Calculated properties

Within Boltzmann equation in r2SCAN+U, ScAlMoO6 in P312 (temperature: 300) is found to have an isotropically averaged lattice contribution to the thermal conductivity at 300 K (DFT+U, r2SCAN functional) of 5.08 W/(m·K), a lattice thermal conductivity along the least conductive direction at 300 K (BTE, r2SCAN+U) of 4.66 W/(m·K), a lattice thermal conductivity anisotropy κ_max/κ_min at 300 K (r2SCAN+U, BTE) of 1.14, a mean relative phonon linewidth at 300 K (r2SCAN+U) of 3.3 % and a coherence fraction κ_C/κ_L at 300 K (r2SCAN+U, BTE) of 9 %.